Sc3AuO (Imma), (100) surface by r²SCAN -> surface energy 1.60 J/m²
CaY₂O₂ (No. 139), (001) slab by GGA-PBEsol -> surface energy 0.68 J/m²
Ag2SiS3 (Cc), (11-1) surface by r²SCAN+rVV10 -> surface energy 0.52 J/m²
MnFe₂Ge₂ (No. 51), (010) slab by r²SCAN -> surface energy 1.47 J/m²
MgNiIn₄ (No. 63), (010) slab, nonmagnetic calculation by r²SCAN+rVV10 -> surface energy 0.83 J/m²
Sn2Te2Se (R-3m), (0001) surface by r²SCAN+rVV10 -> surface energy 0.18 J/m²
MgCd2Se3 (Imm2), (132) surface by r²SCAN -> surface energy 0.43 J/m²
ErNiSn4 (Cmmm), (151) surface, no spin by r²SCAN (remark: perhaps lowered by a distortion) -> surface energy 0.77 J/m²
InGa₂N₃ (No. 36), (110) slab by r²SCAN -> surface energy 1.77 J/m²
CuIn5S8 (F-43m), (110) surface by r²SCAN+rVV10 -> surface energy 0.62 J/m²
NaHg₇ (No. 225), (111) slab, alternative slab cut by r²SCAN -> surface energy 0.32 J/m²
CdSn₂Sb₂ (No. 166), (011̄8) slab by r²SCAN+rVV10 (remark: perhaps lowered by a distortion) -> surface energy 0.53 J/m²
Cu₂MnSiS₄ (No. 82), (101) slab by r²SCAN (remark: may be polar) -> surface energy 0.58 J/m²
strontium metaniobate (No. 62), (110) slab by r²SCAN -> surface energy 1.00 J/m²
Ti₄CuO₂ (No. 166), (101̄4) slab by r²SCAN -> surface energy 1.77 J/m²
NaTlTe (No. 129), (102) slab by r²SCAN+rVV10 -> surface energy 0.34 J/m²